4H-SiC(0001), with one H on each top Si atom, after adsorbing 3.1 HCl per nm², 0.98 nm² cell by r2SCAN+rVV10 (remark: a rebuilt layer, which a real surface needn't reach; from a provisional projection; on the hexagonally stacked one of this polytype's two terraces) -> mean Cl-Si ICOHP (added Cl bonded to 1 Si) -7.34 eV, mean Cl-Si bond order ICOBI (added Cl bonded to 1 Si) 0.87
gaseous CrMe, name: methylchromium by ωB97M-V//ωB97X-D3(BJ) (remark: not checked against measurements) -> vertical ionization energy 7.20 eV, adiabatic ionization energy 7.16 eV, vertical electron affinity 0.49 eV, adiabatic electron affinity 0.52 eV, anion vertical detachment energy 0.52 eV
sinoite (disilicon dinitride oxide), migration of the Cu interstitial, path: the lowest for long-range travel along one line, charge +1 by HSE06 (remark: not checked against measurements) -> lowest principal value of the saddle's elastic dipole less the ground state's orientation average (positive if it expands the crystal) 3.5 eV, middle principal value of the saddle's elastic dipole less the ground state's orientation average (positive if it expands the crystal) 4.1 eV, highest principal value of the saddle's elastic dipole less the ground state's orientation average (positive if it expands the crystal) 8.1 eV
ligand-dissociation step Rh(cyclo[C(CHCH₃)CHCHCHCH])* ⟶ Rh* + cyclo[C(CHCH₃)CHCHCHCH]* at the Rh(211) surface by rev-vdW-DF2 (remark: this method puts whole depositions too far uphill) -> reaction energy (each species adsorbed separately) 0.10 eV
rs-Al₀.₇₅Sc₀.₂₅N with 2.08 cation% La, stress-free, one quasi-random Al35Sc12LaN48 cell by r2SCAN+rVV10 -> effective coordination number of N 5.6, mean bond length of N 2.082 Å
amorphous Ga2O3, O atom (bonded to 3 Ga; 3.47 Å from the defect) at interstitial H (charge -1; as H on metal; nearest metals Ga at 1.5 Å, Ga at 2.3 Å, Ga at 3.0 Å, Ga at 3.4 Å and Ga at 3.5 Å) by r2SCAN (remark: not checked against measurements; a learned potential made the glass; usually not the lowest form at this charge; includes a lasting rearrangement of the glass; without the cell's charged background, about 0.2 eV higher per unit of positive charge; with the core hole its sign may differ) -> initial-state O 1s binding-energy shift (relative to its element's mean in the defect-free film) 0.47 eV, initial-state O 1s binding-energy shift (relative to the same atom without the defect) -0.07 eV
amorphous phase of In-Ga-Zn-O with 2:1:2 cation stoichiometry, O atom (neighbours Ga at 1.87 Å (which has 4 O), Ga at 1.98 Å (5 O), Zn at 2.05 Å (5 O)), defect-free, quenched sample 2, 1 eV broadening, energy scale calibrated to ZnO's measured peak by r2SCAN with half a core hole (remark: not checked against measurements; a learned potential made the glass) -> peak cross-section of the O K-edge absorption (1st of 2 peaks) 1.62 Mb, peak cross-section of the O K-edge absorption (2nd of 2 peaks) 0.67 Mb
non-crystalline In-Ga oxide of metal composition In:Ga = 1:2, O atom (bonded to 2 In and 2 Ga; 3.49 Å from the defect) at interstitial H (charge -1; as a hydroxyl; nearest metals Ga at 2.5 Å, In at 2.6 Å, Ga at 2.7 Å, In at 2.7 Å and In at 3.5 Å) by r2SCAN (remark: not checked against measurements; a learned potential made the glass; metals trap two of the electrons, and in HSE06 such forms are almost never as stable as charge +1; includes a lasting rearrangement of the glass; without the cell's charged background, about 0.2 eV higher per unit of positive charge; with the core hole its sign may differ) -> initial-state O 1s binding-energy shift (relative to its element's mean in the defect-free film) 0.50 eV, initial-state O 1s binding-energy shift (relative to the same atom without the defect) 0.00 eV
Ge–Ge bond-breaking reaction between water and GeH(SiH₃)₂-GeH₃ (a cluster representing SiGe) under aqueous conditions, 3 further explicit waters, in pure water, an alternative to the lowest path found, direct path with no adduct by LC-ωPBE-D3(BJ)/SMD//B3LYP-D4 (remark: this method missed its lab check; a structure keeps a stray imaginary mode; ωB97M-V's barriers for Ge and SiGe are far above those from measured etch rates) -> Gibbs energy barrier at 25 °C (largest rise from the reactants or any minimum reached first) 207.2 kJ/mol
amorphous phase of In-Ga-Zn-O with 1:2:1 cation stoichiometry, O atom (neighbours Ga at 1.84 Å (which has 4 O), Ga at 1.89 Å (4 O), In at 2.17 Å (5 O); 2.66 Å from the defect) at an O vacancy (charge 0; the missing O was bonded to 3 Ga; nearest metals Ga at 1.6 Å, Ga at 1.6 Å, Ga at 2.4 Å, Ga at 3.2 Å and Zn at 3.4 Å), 1 eV broadening, energy scale calibrated to ZnO's measured peak by LAK with a full core hole on r2SCAN geometries (remark: such values missed their lab check; a learned potential made the glass) -> peak energy of the O K-edge absorption (5th of 5 peaks) 546.0 eV
clean (0001)-oriented α-Al₂O₃ slab, reaction AlCl3(NH3)* + 3 H* (on O) → Al vacancy holding 3 H + AlCl3(NH3)(g) at a top Al atom (originally bonded to 3 O), 1.37 nm² cell by RPBE//r2SCAN+rVV10 (remark: not checked against measurements; a state may be metastable) -> desorption energy of the etch product 1.39 eV
HfO₂(-111) (monoclinic, fluorinated, 18.3 F/nm²), one impact of a neutral 25 eV Ar atom, incident along the normal, on a line that passes 1.14 Å from F 1.0 Å above the top and 1.30 Å from Hf 0.5 Å below the top, slab at 0 K, depths below the host's highest atom, negative above it by r2SCAN molecular dynamics (remark: one trajectory, not a mean) -> kinetic energy of the slab (at 1.2 fs) 0.00 eV, kinetic energy of the slab (at 7.1 fs) 0.00 eV, kinetic energy of the slab (at 13.1 fs) 0.04 eV, kinetic energy of the slab (at 19.4 fs) 1.35 eV, kinetic energy of the slab (at 20.7 fs) 2.22 eV, kinetic energy of the slab (at 26.8 fs) 5.82 eV
amorphous InGaZnO4 (cooled at 270 K/ps), O atom (bonded to 1 In, 2 Ga and 1 Zn; to 2 In and 1 Ga without the defect; 2.57 Å from the defect) at an O vacancy holding one H (charge -1; as H on metal; the missing O was bonded to 2 In and 1 Ga; nearest metals Zn at 1.5 Å, In at 1.9 Å, Zn at 2.1 Å, Zn at 2.6 Å and Ga at 3.0 Å) by LAK on r2SCAN geometries (remark: such values missed their lab check; a learned potential made the glass; metals trap two of the electrons, and in HSE06 such forms are almost never as stable as charge +1; includes a lasting rearrangement of the glass) -> quadrupole coupling C_Q of ¹⁷O -1.65 MHz
MoN (space group Pnma), Ni on N's site, rich limits set by the pure elements or spontaneous vacancies, ignoring other compounds by r2SCAN (remark: not checked against measurements; the perfect host can distort, which makes this less sure) -> solution energy (Mo-rich, Ni from bulk Ni) 3.24 eV, solution energy (N-rich, Ni from bulk Ni) 4.26 eV
Pd3TlH (space group Pm-3m), r2SCAN structure by PBEsol + Boltzmann transport with a constant mean free path (remark: the same calculation in r2SCAN missed its lab check; the mean Hall coefficient's sign depends on the scattering that is assumed) -> ordinary weak-field Hall coefficient at 295 K (negative if electron-like) 2.56 ×10⁻¹⁰ m³/C
zinc oxide (ZnO), Zn monovacancy (VZn), charge +1, spin 3/2, about C3v symmetry, nucleus: Zn with 4 O at 1.96 to 1.98 Å, 4.84 Å from the atom with the most spin, mean of 6 alike by r2SCAN on HSE06 geometries (remark: the isotropic part lacks core polarization) -> isotropic ⁶⁷Zn hyperfine coupling a -1.36 MHz, axial ⁶⁷Zn hyperfine coupling b (A∥ = a + 2b) 0.11 MHz
clean molybdenum (110) surface, reaction [C4H9S]* + Mo(C6H6)2 → [C4H9S]Mo(C6H6)* + C6H6 at a full inhibitor layer of butanethiol (bound by BuSH → C4H9S* + ½ H2; 5.9 per nm²), 1.54 nm² cell by optB88-vdW//r2SCAN+rVV10 (remark: not checked against measurements; a structure isn't fully relaxed; from a constrained structure, not a true saddle) -> transition-state energy (relative to the separated reactants) 6.59 eV, activation barrier (from the adsorbed state) 6.98 eV
the aqueous reaction HF + [Si(O)(OH)2(OSiH3)]⁻ → SiH3(OH) + [Si(O)F(OH)2]⁻, undissociated molecules at 1 mol/L in pure water, no explicit solvent by LC-ωPBE-D3(BJ)/SMD//B3LYP-D4 (remark: checked against only a few measurements; the continuum hydrates HF too weakly; continuum solvation is poor at so high a charge) -> Gibbs energy of reaction at 25 °C -41.3 kJ/mol
β-silicon nitride (space group P6₃/m, No. 176), C–P complex (CSi–PSi), charge -3, atom: N with 1 P at 1.53 Å and 1 Si at 1.64 Å, 1.5 Å from the defect by HSE06 ΔSCF on r2SCAN geometries (remark: such values missed their lab check) -> core-level N 1s binding-energy shift (relative to the same site in the perfect crystal) -3.10 eV, core-level N 1s binding-energy shift (relative to the mean over N's sites in the perfect crystal) -3.00 eV
Pd₅ZnP (space group P4/mmm, No. 123) by PBEsol (remark: not checked against measurements) -> squared Drude plasma energy (along a) 18.6 eV², squared Drude plasma energy (along c) 25.1 eV²
pristine Ru(0001) compared to a-HfO₂ with a surface OH density of 6.7 per nm², initial uptake of dichlorobis(cyclopentadienyl)hafnium after the inhibitor acetylacetone (enol) (100 Pa; a layer with a one-molecule gap in each cell wherever it stays), precursor at 10 Pa by transition-state theory on optB88-vdW//r2SCAN+rVV10 (no better than guessing on published processes) (remark: r2SCAN+rVV10 missed its lab check on sticking probabilities; first steps on ideal surfaces, not a film's selectivity; one patch of a glass that a learned potential made; the limits are for a further step that takes 1 s or no time; this approach missed its lab check on selectivity; uptake on HfO2 may be too low; uptake on Ru(0001) is rough) -> lower limit of log10 of the uptake rate on Ru(0001) over that on HfO2 (150 °C) 5.9, lower limit of log10 of the uptake rate on Ru(0001) over that on HfO2 (250 °C) 4.2, lower limit of log10 of the uptake rate on Ru(0001) over that on HfO2 (350 °C) 3.4, upper limit of log10 of the uptake rate on Ru(0001) over that on HfO2 (150 °C) 15.4, upper limit of log10 of the uptake rate on Ru(0001) over that on HfO2 (250 °C) 15.3, upper limit of log10 of the uptake rate on Ru(0001) over that on HfO2 (350 °C) 14.9
amorphous phase of In-Ga-Zn-O with 1:1:2 cation stoichiometry, H atom (neighbours Zn at 1.69 Å (which has 3 O), Zn at 1.74 Å (4 O), In at 2.42 Å (4 O); nearest O at 2.71 and 2.74 Å) at an O vacancy holding one H (charge 0; as H on metal; the missing O was bonded to 1 In and 3 Zn; nearest metals Zn at 1.7 Å, In at 1.9 Å, Zn at 2.1 Å, Zn at 2.6 Å and Zn at 3.5 Å) by HSE06 on r2SCAN geometries (remark: a learned potential made the glass; it may ionize in a larger cell; this form is never the stable one in HSE06) -> net s spin on the atom (in its PAW sphere) 0.029 electrons
clean cobalt (0001) surface, MoOCl4 adsorbed, 0.84 nm² cell by transition-state theory on rev-vdW-DF2//r2SCAN+rVV10 (remark: this method missed its lab check on desorption; the adsorbed molecule has a nearly broken bond) -> Arrhenius activation energy of molecular desorption (250 °C) 3.36 eV, log10 of the rate constant of molecular desorption in s⁻¹ (150 °C) -23.0, log10 of the rate constant of molecular desorption in s⁻¹ (250 °C) -15.3, log10 of the rate constant of molecular desorption in s⁻¹ (350 °C) -10.1, log10 of the rate constant of molecular desorption in s⁻¹ (450 °C) -6.4
OH-terminated amorphous SiO₂ (4.1 OH nm⁻²), reaction OH* + toluidine → C7H8N* + H2O (toluidine = p-toluidine), 1.45 nm² cell, gas at 10 Pa by transition-state theory on ωB97M-V//r2SCAN+rVV10 (remark: r2SCAN+rVV10 missed its lab check on sticking probabilities; one patch of a glass that a learned potential made; the slab has a lower form) -> Arrhenius activation energy of the reaction from the adsorbed state (250 °C) 1.72 eV, log10 of the rate constant of the reaction from the adsorbed state in s⁻¹ (250 °C) -4.4, log10 of the reverse rate constant in s⁻¹ (250 °C) 1.1, log10 of the reaction probability per collision (250 °C) -12.6